DFT results

formula & symmetry & theory & density [g/cm³] & energy above competing phases [meV/atom] & cohesive energy [eV/atom] & states at Fermi level [per eV per atom] \\
\hline
AgCuHgGeTe$_{4}$ & No. 82 & r²SCAN+rVV10 & 6.64 & 8 & 2.87 & 0.03 \\